Calculated properties

crystal	functional	remark	reaction energy with each species adsorbed separately [eV]
the reaction MoCl5* + SiCl3* → MoCl4* + SiCl4* on Si-terminated hexagonal MoSi2(10-11)	rev-vdW-DF2	this method puts whole depositions too far uphill; the surface itself rearranges	0.21
the reaction Ta(N(CH3)2)5(NH3)* → Ta(N(CH3)2)5(NH2)* + H* on N-terminated ε-TaN(10-11)	rev-vdW-DF2	this method puts whole depositions too far uphill	-2.11